Calculated properties

compound & space group & system & functional & remark & Seebeck coefficient at 900 K (doping 1e+18 per cm³) [μV/K] & Seebeck coefficient at 900 K (doping 1e+19 per cm³) [μV/K] & Seebeck coefficient at 900 K (doping 1e+20 per cm³) [μV/K] & Seebeck coefficient at 900 K (doping 1e+21 per cm³) [μV/K] \\
\hline
orthorhombic Cu2O & Cmcm, no. 63 & n-type carriers & r2SCAN with spin–orbit coupling & The undoped crystal's own electrons and holes change the coefficient by 10 μV/K or more up to 10¹⁸ per cm³ at 600 K and up to 10¹⁹ at 900 K, and the second set's often at heavier doping and lower temperature too. Those values hang on the gap, and on giving electrons and holes the same relaxation time. r2SCAN usually makes a gap too narrow. HSE06 gives these bands a gap of 1.89 eV & -112 & -324 & -275 & -99 \\